Relaxed structures from a DFT study of B on N's site at the perfect screw dislocation in BN (F-43m)

They can include metastable forms and reference structures, such as a clean host or a free molecule. Learned potentials proposed many of the starting structures, and made any amorphous part.

The defect in the perfect supercell (B289N287), relaxed in r2SCAN:
576
Lattice="13.2641 -12.5055 0 13.2641 12.5055 0 0 0 10.2107" pbc="T T T"
N 13.267 -10.939 0
B 14.739 -10.421 0
N 10.317 -8.853 0.001
N 14.738 -8.858 0.001
B 11.792 -8.334 0.001
B 16.21 -8.339 0.001
N 7.369 -6.772 0.001
N 11.79 -6.772 0.001
N 16.208 -6.776 0.001
B 8.843 -6.251 0.001
B 13.264 -6.252 0.001
B 17.681 -6.258 0.001
N 8.843 -4.689 0
N 13.263 -4.689 0.001
N 17.678 -4.693 0.002
B 5.896 -4.168 0
B 10.316 -4.168 0.001
B 14.736 -4.169 0.002
B 19.155 -4.17 -0.001
N 5.896 -2.606 0
N 10.316 -2.606 0.001
N 14.734 -2.605 0.002
N 19.11 -2.597 0.03
N 23.599 -2.605 0.011
B 2.95 -2.085 0
B 7.37 -2.085 0
B 11.789 -2.085 0.001
B 16.205 -2.084 0.006
B 20.557 -2.031 0.041
N 2.95 -0.522 0
N 7.37 -0.523 0
N 11.79 -0.522 0.001
N 16.207 -0.52 0.004
N 20.608 -0.478 0.029
N 25.062 -0.515 0
B 0.004 0.002 0
B 4.422 -0.002 0
B 8.843 -0.002 0
B 13.263 0 0.002
B 17.679 0.004 0.009
N 4.422 1.561 0
N 8.843 1.56 0
N 13.264 1.563 0.001
N 17.683 1.567 0.004
N 22.107 1.571 0.002
B 5.895 2.081 0
B 10.317 2.082 0
B 14.736 2.085 0.002
B 19.157 2.091 0.005
B 23.583 2.09 0
N 5.894 3.642 0
N 10.317 3.643 0
N 14.737 3.648 0.001
N 19.158 3.652 0.001
B 7.368 4.163 0
B 11.79 4.168 0
B 16.21 4.17 0.001
B 20.633 4.172 0.001
N 7.366 5.721 0
N 11.79 5.731 -0.001
N 16.212 5.732 0
B 8.843 6.239 0.001
B 13.263 6.253 -0.001
B 17.685 6.254 0
N 8.849 7.794 0.013
N 17.686 7.816 0
B 14.738 8.337 -0.001
N 14.741 9.9 0
B 11.801 10.425 -0.001
B 12.528 -10.42 1.276
N 12.527 -8.857 1.277
N 16.948 -8.86 1.277
B 9.58 -8.334 1.277
B 14.001 -8.337 1.277
N 9.58 -6.772 1.277
N 14 -6.774 1.277
N 18.421 -6.776 1.276
B 6.632 -6.251 1.277
B 11.053 -6.252 1.277
B 15.472 -6.254 1.277
N 6.633 -4.689 1.277
N 11.053 -4.689 1.277
N 15.471 -4.691 1.278
N 19.894 -4.689 1.275
B 8.106 -4.168 1.277
B 12.526 -4.169 1.277
B 16.942 -4.17 1.279
B 21.368 -4.169 1.275
N 3.687 -2.606 1.276
N 8.106 -2.606 1.277
N 12.526 -2.606 1.278
N 16.93 -2.605 1.288
N 21.368 -2.605 1.304
B 5.16 -2.085 1.276
B 9.58 -2.085 1.277
B 13.997 -2.084 1.279
B 18.397 -2.083 1.288
B 22.842 -2.082 1.274
N 0.74 -0.52 1.276
N 5.16 -0.522 1.276
N 9.58 -0.523 1.277
N 13.999 -0.521 1.278
N 18.411 -0.513 1.287
N 22.842 -0.519 1.274
B 2.213 0 1.276
B 6.633 -0.002 1.276
B 11.053 -0.001 1.277
B 15.471 0.001 1.28
B 19.886 0.024 1.288
B 24.318 0.001 1.274
N 2.212 1.563 1.276
N 6.633 1.56 1.277
N 11.054 1.561 1.277
N 15.473 1.564 1.279
N 19.889 1.581 1.288
N 24.318 1.566 1.276
B 3.685 2.083 1.276
B 8.106 2.081 1.277
B 12.527 2.084 1.277
B 16.946 2.088 1.28
B 21.369 2.091 1.279
N 8.106 3.643 1.277
N 12.527 3.646 1.276
N 16.947 3.65 1.278
N 21.37 3.652 1.278
B 5.158 4.166 1.276
B 9.581 4.163 1.277
B 14 4.169 1.276
B 18.421 4.172 1.278
N 9.581 5.724 1.279
N 14.001 5.732 1.276
N 18.422 5.734 1.277
B 6.631 6.251 1.274
B 11.054 6.251 1.276
B 15.475 6.253 1.276
N 11.055 7.814 1.276
N 15.476 7.816 1.276
B 12.528 8.337 1.275
B 16.949 8.337 1.276
N 12.534 9.901 1.277
B 14.005 10.422 1.276
N 13.265 -10.942 2.552
B 14.739 -10.422 2.552
N 10.317 -8.856 2.553
N 14.738 -8.858 2.553
B 11.79 -8.336 2.553
B 16.212 -8.338 2.553
N 7.369 -6.772 2.554
N 11.79 -6.773 2.553
N 16.211 -6.775 2.553
B 8.843 -6.251 2.553
B 13.263 -6.253 2.553
B 17.685 -6.255 2.553
N 8.843 -4.689 2.553
N 13.262 -4.69 2.554
N 17.683 -4.69 2.554
B 5.896 -4.168 2.553
B 10.316 -4.168 2.553
B 14.735 -4.169 2.555
B 19.157 -4.169 2.552
N 5.897 -2.606 2.553
N 10.316 -2.606 2.553
N 14.731 -2.605 2.557
N 19.152 -2.604 2.561
N 23.582 -2.604 2.554
B 2.95 -2.084 2.552
B 7.37 -2.085 2.553
B 11.789 -2.085 2.554
B 16.201 -2.084 2.558
B 20.626 -2.08 2.56
N 2.95 -0.521 2.552
N 7.37 -0.523 2.553
N 11.79 -0.522 2.554
N 16.206 -0.519 2.558
N 20.629 -0.514 2.56
N 25.055 -0.52 2.551
B 0.002 0 2.551
B 4.423 -0.001 2.553
B 8.843 -0.002 2.553
B 13.262 0 2.554
B 17.678 0.005 2.556
B 22.106 0.002 2.551
N 4.423 1.562 2.553
N 8.844 1.56 2.553
N 13.264 1.563 2.554
N 17.681 1.568 2.558
N 22.106 1.566 2.554
B 5.896 2.082 2.553
B 10.317 2.081 2.553
B 14.736 2.085 2.554
B 19.155 2.095 2.557
B 23.581 2.086 2.552
N 5.895 3.645 2.553
N 10.318 3.643 2.553
N 14.738 3.648 2.553
N 19.157 3.654 2.557
B 7.369 4.166 2.552
B 11.791 4.167 2.552
B 16.21 4.17 2.554
B 20.633 4.172 2.554
N 7.369 5.729 2.552
N 11.792 5.73 2.552
N 16.212 5.732 2.553
B 8.843 6.249 2.552
B 13.265 6.252 2.552
B 17.685 6.254 2.553
N 8.842 7.814 2.555
N 13.266 7.815 2.552
N 17.686 7.816 2.553
B 10.317 8.336 2.551
B 14.74 8.337 2.552
N 14.742 9.9 2.552
B 11.793 10.421 2.551
B 12.529 -10.421 3.829
N 12.528 -8.857 3.829
N 16.949 -8.859 3.829
B 9.58 -8.335 3.829
B 14.001 -8.337 3.829
N 9.579 -6.773 3.83
N 14.001 -6.774 3.83
N 18.422 -6.775 3.829
B 6.632 -6.251 3.83
B 11.053 -6.252 3.83
B 15.474 -6.254 3.829
N 6.632 -4.689 3.829
N 11.053 -4.69 3.83
N 15.473 -4.69 3.831
N 19.895 -4.691 3.83
B 8.106 -4.168 3.829
B 12.526 -4.169 3.83
B 16.947 -4.17 3.83
B 21.371 -4.173 3.83
N 3.688 -2.606 3.828
N 8.106 -2.606 3.829
N 12.525 -2.606 3.831
N 16.944 -2.605 3.834
N 21.369 -2.605 3.839
B 5.16 -2.085 3.829
B 9.579 -2.085 3.83
B 13.997 -2.084 3.831
B 18.416 -2.083 3.828
B 22.848 -2.083 3.829
N 0.74 -0.521 3.828
N 5.16 -0.522 3.829
N 9.58 -0.523 3.829
N 13.999 -0.521 3.832
N 18.419 -0.518 3.834
N 22.844 -0.519 3.829
B 2.213 0 3.828
B 6.633 -0.002 3.829
B 11.053 -0.002 3.83
B 15.47 0.002 3.831
B 19.893 0.006 3.828
B 24.321 0.001 3.828
N 2.212 1.563 3.829
N 6.633 1.561 3.829
N 11.054 1.56 3.829
N 15.473 1.564 3.832
N 19.894 1.567 3.833
N 24.319 1.564 3.829
B 3.686 2.083 3.829
B 8.107 2.081 3.829
B 12.527 2.083 3.829
B 16.945 2.088 3.831
B 21.37 2.087 3.83
N 8.107 3.644 3.828
N 12.528 3.645 3.829
N 16.947 3.65 3.831
N 21.369 3.649 3.83
B 5.159 4.166 3.829
B 9.581 4.164 3.828
B 14.001 4.168 3.829
B 18.421 4.173 3.831
N 9.581 5.728 3.827
N 14.002 5.731 3.828
N 18.422 5.734 3.831
B 6.632 6.249 3.828
B 11.055 6.251 3.827
B 15.475 6.253 3.829
N 11.055 7.815 3.828
N 15.477 7.816 3.828
B 12.529 8.336 3.827
B 16.95 8.337 3.829
N 12.531 9.9 3.826
B 14.005 10.421 3.827
N 13.266 -10.941 5.104
B 14.74 -10.421 5.105
N 10.317 -8.857 5.105
N 14.739 -8.858 5.105
B 11.791 -8.336 5.105
B 16.212 -8.338 5.105
N 7.369 -6.773 5.106
N 11.79 -6.773 5.106
N 16.211 -6.775 5.106
B 8.843 -6.252 5.106
B 13.264 -6.253 5.106
B 17.685 -6.256 5.106
N 8.843 -4.69 5.106
N 13.264 -4.689 5.106
N 17.685 -4.691 5.107
B 5.896 -4.168 5.106
B 10.316 -4.168 5.106
B 14.737 -4.169 5.107
B 19.159 -4.176 5.106
N 5.897 -2.606 5.105
N 10.316 -2.606 5.106
N 14.737 -2.605 5.108
N 19.158 -2.605 5.11
N 23.583 -2.605 5.103
B 2.952 -2.085 5.103
B 7.37 -2.085 5.105
B 11.789 -2.085 5.107
B 16.207 -2.083 5.106
B 20.626 -2.079 5.087
N 2.951 -0.521 5.104
N 7.37 -0.523 5.105
N 11.79 -0.522 5.107
N 16.21 -0.52 5.108
N 20.632 -0.519 5.11
N 25.059 -0.52 5.103
B 0.005 0.001 5.104
B 4.423 -0.001 5.105
B 8.843 -0.002 5.105
B 13.262 0 5.107
B 17.679 0.004 5.104
B 22.114 0.003 5.106
N 4.423 1.562 5.105
N 8.844 1.559 5.105
N 13.264 1.563 5.107
N 17.684 1.565 5.108
N 22.108 1.565 5.106
B 5.896 2.082 5.105
B 10.318 2.08 5.104
B 14.736 2.085 5.107
B 19.157 2.089 5.105
B 23.583 2.086 5.105
N 5.896 3.644 5.105
N 10.319 3.64 5.102
N 14.738 3.648 5.106
N 19.158 3.649 5.108
B 7.37 4.163 5.104
B 11.791 4.166 5.104
B 16.21 4.17 5.107
B 20.633 4.17 5.106
N 7.37 5.727 5.104
N 11.793 5.729 5.103
N 16.212 5.732 5.106
B 8.845 6.245 5.103
B 13.266 6.252 5.104
B 17.685 6.254 5.106
N 8.843 7.813 5.103
N 13.268 7.814 5.102
N 17.686 7.816 5.105
B 10.32 8.335 5.104
B 14.741 8.337 5.103
N 14.745 9.9 5.102
B 11.798 10.421 5.102
B 12.531 -10.419 6.381
N 12.528 -8.856 6.381
N 16.948 -8.86 6.381
B 9.581 -8.335 6.382
B 14.002 -8.336 6.382
N 9.579 -6.773 6.382
N 14.001 -6.773 6.382
N 18.421 -6.778 6.381
B 6.632 -6.252 6.382
B 11.054 -6.252 6.382
B 15.474 -6.254 6.382
N 6.632 -4.69 6.382
N 11.053 -4.689 6.382
N 15.474 -4.69 6.383
N 19.895 -4.697 6.382
B 8.106 -4.168 6.382
B 12.527 -4.168 6.383
B 16.947 -4.173 6.383
B 21.374 -4.194 6.387
N 3.687 -2.606 6.381
N 8.106 -2.606 6.382
N 12.527 -2.605 6.383
N 16.949 -2.605 6.386
N 21.376 -2.609 6.402
B 5.16 -2.085 6.381
B 9.579 -2.085 6.382
B 13.999 -2.084 6.384
B 18.405 -2.079 6.368
B 22.869 -2.079 6.386
N 0.743 -0.52 6.379
N 5.16 -0.523 6.381
N 9.58 -0.523 6.382
N 14 -0.521 6.384
N 18.422 -0.52 6.386
N 22.85 -0.517 6.381
B 2.214 0 6.38
B 6.633 -0.002 6.381
B 11.053 -0.001 6.382
B 15.472 0.001 6.385
B 19.886 0.016 6.368
B 24.328 0.004 6.381
N 2.213 1.563 6.381
N 6.633 1.56 6.381
N 11.054 1.56 6.382
N 15.474 1.564 6.384
N 19.896 1.564 6.385
N 24.321 1.567 6.381
B 3.686 2.083 6.381
B 8.106 2.08 6.381
B 12.527 2.083 6.382
B 16.946 2.086 6.385
B 21.374 2.088 6.383
N 8.107 3.64 6.379
N 12.528 3.646 6.381
N 16.948 3.648 6.383
N 21.37 3.649 6.382
B 5.158 4.164 6.382
B 9.583 4.159 6.377
B 14 4.169 6.382
B 18.421 4.17 6.383
N 9.585 5.714 6.372
N 14.002 5.731 6.381
N 18.422 5.732 6.383
B 6.632 6.241 6.382
B 11.056 6.248 6.378
B 15.475 6.253 6.382
N 11.058 7.812 6.377
N 15.476 7.816 6.381
B 12.532 8.336 6.378
B 16.949 8.337 6.381
N 12.546 9.901 6.371
B 14.011 10.421 6.376
B 20.54 -2.016 7.494
N 23.629 -2.596 7.63
B 8.849 6.231 7.643
N 8.851 7.767 7.631
B 11.813 10.422 7.642
N 13.269 -10.938 7.657
B 14.74 -10.421 7.657
N 10.317 -8.854 7.658
N 14.739 -8.857 7.658
B 11.792 -8.334 7.658
B 16.211 -8.339 7.658
N 7.369 -6.773 7.659
N 11.791 -6.772 7.658
N 16.209 -6.775 7.658
B 8.843 -6.252 7.659
B 13.264 -6.252 7.659
B 17.682 -6.26 7.659
N 8.843 -4.689 7.658
N 13.264 -4.689 7.659
N 17.683 -4.691 7.658
B 5.895 -4.168 7.658
B 10.316 -4.168 7.659
B 14.737 -4.169 7.66
B 19.162 -4.194 7.664
N 5.896 -2.606 7.658
N 10.317 -2.606 7.659
N 14.737 -2.605 7.66
N 19.173 -2.609 7.675
B 2.95 -2.085 7.657
B 7.369 -2.085 7.658
B 11.79 -2.085 7.659
B 16.208 -2.083 7.664
N 2.95 -0.522 7.657
N 7.37 -0.523 7.658
N 11.79 -0.522 7.659
N 16.21 -0.52 7.661
N 20.641 -0.53 7.673
N 25.068 -0.513 7.653
B 0.007 0.003 7.656
B 4.423 -0.002 7.658
B 8.843 -0.002 7.658
B 13.263 0 7.66
B 17.681 0.003 7.666
B 22.131 0.008 7.663
N 4.422 1.56 7.658
N 8.843 1.56 7.658
N 13.264 1.563 7.659
N 17.684 1.564 7.661
N 22.107 1.568 7.657
B 5.895 2.08 7.658
B 10.317 2.081 7.658
B 14.736 2.085 7.66
B 19.157 2.088 7.663
B 23.586 2.091 7.659
N 5.893 3.64 7.657
N 10.318 3.642 7.657
N 14.737 3.648 7.659
N 19.159 3.649 7.659
B 7.368 4.16 7.656
B 11.79 4.167 7.658
B 16.21 4.17 7.659
B 20.633 4.171 7.659
N 7.366 5.716 7.654
N 11.791 5.73 7.656
N 16.212 5.732 7.658
B 13.264 6.253 7.657
B 17.685 6.254 7.659
N 13.266 7.816 7.656
N 17.686 7.816 7.658
B 10.317 8.336 7.654
B 14.739 8.337 7.657
N 14.743 9.9 7.656
B 12.533 -10.413 8.934
N 12.531 -8.852 8.934
N 16.945 -8.864 8.934
B 9.58 -8.334 8.935
B 14.002 -8.335 8.935
N 9.58 -6.772 8.935
N 14.001 -6.772 8.935
N 18.411 -6.791 8.934
B 6.632 -6.252 8.935
B 11.054 -6.251 8.935
B 15.474 -6.254 8.935
N 6.632 -4.689 8.935
N 11.053 -4.689 8.935
N 15.473 -4.69 8.935
N 19.868 -4.739 8.929
B 21.343 -4.255 8.89
B 8.106 -4.168 8.935
B 12.526 -4.168 8.935
B 16.946 -4.171 8.938
N 3.686 -2.606 8.934
N 8.106 -2.606 8.935
N 12.526 -2.605 8.935
N 16.945 -2.604 8.936
B 5.159 -2.085 8.934
B 9.579 -2.085 8.935
B 13.999 -2.084 8.936
B 22.914 -2.028 8.884
N 0.741 -0.52 8.934
N 5.159 -0.523 8.934
N 9.58 -0.523 8.935
N 14 -0.521 8.936
N 18.418 -0.517 8.941
N 22.88 -0.477 8.927
B 2.213 -0.001 8.934
B 6.633 -0.002 8.934
B 11.053 -0.001 8.935
B 15.472 0.001 8.938
B 24.333 0.023 8.932
N 2.212 1.562 8.934
N 6.632 1.56 8.934
N 11.054 1.561 8.935
N 15.474 1.564 8.936
N 19.894 1.568 8.935
N 24.33 1.58 8.934
B 3.684 2.081 8.934
B 8.106 2.081 8.934
B 12.527 2.084 8.935
B 16.946 2.087 8.938
B 21.371 2.088 8.937
N 8.106 3.641 8.934
N 12.527 3.646 8.934
N 16.948 3.649 8.936
N 21.37 3.65 8.935
B 5.153 4.159 8.934
B 9.581 4.163 8.934
B 14 4.169 8.935
B 18.421 4.171 8.936
N 9.581 5.721 8.932
N 14.001 5.732 8.934
N 18.422 5.733 8.935
B 6.616 6.23 8.933
B 11.052 6.252 8.932
B 15.474 6.253 8.934
N 11.052 7.816 8.931
N 15.476 7.816 8.934
B 12.527 8.338 8.932
B 16.949 8.337 8.934
N 12.536 9.902 8.931
B 14.005 10.421 8.933
B 18.414 -2.079 8.959
B 19.888 0.007 8.959
B 21.481 -2.684 9.128
B 22.106 0.005 10.209
N 13.265 7.816 10.209
B 10.315 8.336 10.207
